First-principles data

HSE06 hybrid DFT predicts that interstitial O in amorphous InGaZnO4 (cooled at 270 K/ps) (at a site where it rests at charge 0 as a peroxide ion, with O bonded to Zn at 2.00 Å, In at 2.09 Å, and O bonded to In at 2.12 Å, Zn at 2.27 Å, Zn at 2.32 Å) (remark: a learned potential made the glass; not checked against measurements, and a related check on crystals missed; the RPA puts such levels lower in energy; one site in one model; includes a lasting rearrangement of the glass) has a transition level (0/2-) below E_c of 1.11 eV.